Formula  Space group  System  Method  Result
CuPt  No. 187  -  PET-OMat-S (machine-learned potential)  wavenumber of the lowest-lying optical phonon at the Brillouin zone centre (negative if imaginary) 94.00 1/cm
alpha-magnesium dihydride  No. 136  under 2.5 GPa pressure  DFT-PBEsol  computed energy band gap 3.5 eV